First-principles data

At the ωB97X-D3(BJ) level, gaseous GeCl3(OCH2CF3)⁺ (doublet, cation of: trichloro(2,2,2-trifluoroethoxy)germane) shows a largest Cl–Ge–O bond angle of 104 °.